Computed values

compound & system & functional & remark & result \\
\hline
amorphous InGaZnO4 & Zn atom (bonded to 4 O at 1.86 to 2.00 Å), defect-free, quenched sample 2 & LAK on r2SCAN geometries & such values missed their lab check; a learned potential made the glass & ⁶⁷Zn quadrupole coupling constant (C_Q) -22.4 MHz \\
intermediate of the gas-phase ligand exchange Mo(CH2CHCH2)Cp(CO)2 + Al(CH3)3 → Mo(CH2CHCH2)(CH3)(CO)2 + Al(CH3)2Cp & on the singlet surface, new bonds made with the old ones still present & ωB97X-D3(BJ) & - & length of the Mo–C bond that is cleaved in the reaction 2.55 Å; Mo–C Mayer BO (bond cleaved in the reaction) 0.61; length of the Al–C bond that is cleaved in the reaction 2.03 Å; Al–C Mayer BO (bond cleaved in the reaction) 0.76; Mo–C distance (bond formed in the reaction) 2.51 Å; MBO of the Mo–C bond that forms in the reaction 0.38 \\